{"compound": "unsupported 6-cation-layer ZrO2 (001) slab cleaved from the monoclinic P21/c phase", "system": "(2×1) slab cell, clean, 1 La-for-Zr and 1 F-for-O substitutions per 54 Å² surface unit cell, dopants in the surface cation plane", "method": "LDA on r2SCAN+rVV10 geometries", "remark": "the same calculation in r2SCAN+rVV10 missed its lab check", "ΔE_seg referenced to the film's central layers (negative if exothermic) [eV per La]": -1.542}